| Formula | Space group | Case | Theory | Remark | Result |
|---|---|---|---|---|---|
| orthorhombic Lu1 Pd2 Sc1 | #71 | - | HSE12s | - | volume 19.3 Å³/atom |
| monoclinic In1 N3 Si1 Zn1 | #9 | - | r2SCAN | - | volume 11.8 Å³/atom |
| trigonal Al4 N3 P1 | #156 | Se-on-P substitution, site fraction 1/4 | LDA | - | density of states within about 0.4 eV of the Fermi level 0.111 states/eV per atom |
| orthorhombic Ag1 Au4 Pt1 | #65 | neutral Au antisite on the Pt site, relative to the pure elements, supercell of 36 atoms | r2SCAN | - | formation energy -0.13 eV |
| In2GaBi3 | P2/m | - | r2SCAN | - | mean distance from Ga to its 12 nearest neighbours 3.412 Å |
| monoclinic Ag8 Au2 Zn1(001) surface | #12 | 12.3 Å thick film | r2SCAN+SOC | - | density of states within about 0.2 eV of the Fermi level 0.269 states/eV per atom |
| UPt3 | P63/mmc | (0001) surface, 5.0 Å film | PBEsol+SOC | doubtful | magnetic moment 0.28 μB/atom |
| Co | Fm-3m | (111) surface, 4.0 Å film | MVS | - | density of states within about 0.2 eV of the Fermi level 0.900 states/eV per atom; spin polarisation near the Fermi level -73.87 %; largest spin moment on one atom 1.818 μB |
| trigonal Cl6 Cs1 Mn1 V1 | #149 | neutral interstitial Cu atom, relative to the pure elements, supercell of 27 atoms | PBEsol | - | formation energy 0.72 eV |
| orthorhombic aluminum(III) oxide(100) surface | #36 | 9.7 Å thick film | r2SCAN | - | mean distance to the nearest neighbour 1.708 Å; distance between the film's outermost nuclei 8.615 Å; shortest distance between two atoms 1.691 Å |
| tetragonal trigermanium tetranitride | #141 | Nb-on-Ge substitution (4-fold site), site fraction 1/12 | TPSS | doubtful: the moment doesn't fit the electron count, so bands are partly filled on this k-mesh | net spin moment of the cell 0.750 μB; largest spin moment on one atom 0.526 μB |
| orthorhombic Cl1 F3 Pd1 Rb2 | #38 | neutral Pd interstitial, simulation box of 28 atoms | DD-r2SCANH | - | calculated gap between filled and empty levels 3.979 eV |
| YNi4P2 | P42/mnm | (001) surface, 3.6 Å film | MVS | - | work function 4.09 eV |
| cubic cupric chromite | - | neutral interstitial H atom, simulation box of 28 atoms | MS-B86bl | - | density of states within about 0.4 eV of the Fermi level 0.381 states/eV per atom; spin polarisation near the Fermi level 99.03 %; net spin moment of the cell 21 μB; largest spin moment on one atom 2.787 μB |
| MoPt2Se4STe | P1 | - | rev-vdW-DF2 | - | volume 22.5 Å³/atom |
| trigonal Ag1 Au1 In3 Pd1 Y3 | #143 | neutral interstitial N atom, simulation box of 27 atoms | r2SCAN | - | largest shift of a host atom 0.484 Å |